Simulation summary

Within rev-vdW-DF2, the band of the antisymmetric deformation of CH3 bonded to Al (2 modes per cell) at the reacting site after the step O-SiMe3* + AlMe2(OiPr) → O-AlMe(OiPr)* + SiMe4 (earlier: SiMe3(NMe2) binds at O-H and loses NMe2 as HNMe2) on OH-terminated α-cristobalite SiO2(101) with 4.9 single Si-OH groups per nm² (1.6 nm² cell) (remark: such values missed their lab check in r2SCAN+rVV10; the product may have lower forms) is found to have a harmonic wavenumber (intensity-weighted mean) of 1405 cm-1.